DFT results

WSnS4 (space group P2/m, no. 10) (in the unit cell of SnWSe4) was studied in r2SCAN+rVV10 (remark: doubtful), where its electronic density of states near the Fermi level (within about 0.2 eV) equals 0.190 states/eV per atom. Within PET-OMAD-S (machine-learned potential), InAlSb2 (space group P-4m2, no. 115) (under uniaxial strain of +1.5% in the [001] direction, other dimensions fixed) is found to have a lowest q = 0 optical phonon frequency ν_opt (minus sign if imaginary) of 54.80 cm-1. Within TPSS, NbReTe4 (space group P-6m2, no. 187) (under an applied pressure of 4 GPa) is found to have an electronic density of states near the Fermi level (within about 0.2 eV) of 0.809 states/eV per atom. Within RPBE, Zn2CaLi (space group F-43m, no. 216) is found to have a lowest q = 0 optical phonon frequency ν_opt (minus sign if imaginary) of 141.6 cm-1.